{"compound": "low-density amorphous InGaZnO₄ (5.24 g/cm³)", "system": "O atom (bonded to 2 In, 1 Ga and 1 Zn; to 2 In and 1 Zn without the defect; 3.40 Å from the defect) at an O vacancy (charge +2; the missing O was bonded to 1 In, 1 Ga and 1 Zn; nearest metals Zn at 2.2 Å, Ga at 3.0 Å, Zn at 3.4 Å, In at 3.4 Å and Zn at 3.4 Å)", "method": "r2SCAN", "remark": "such values missed their lab check; a learned potential made the glass; the structure isn't a minimum in HSE06; includes a lasting rearrangement of the glass", "¹⁷O quadrupolar coupling constant C_Q [MHz]": 5.69, "η (EFG)": 0.12}